Simulation summary

We ran DFT (r2SCAN) on BaPt2In3 in P6/mmm and found that its shear modulus G is 26 GPa and its Young's modulus of elasticity is 69 GPa.
When LiAg2Sn in P63/mmc is calculated with DFT (r2SCAN), the shear modulus G is 30 GPa and the Young's modulus of elasticity is 79 GPa.